First-principles data

1. AlB2-type chromium diboride [P6/mmm, no. 191]: r2SCAN meta-GGA magnetic moment enhancement for a volume increase of 1% 2.05 %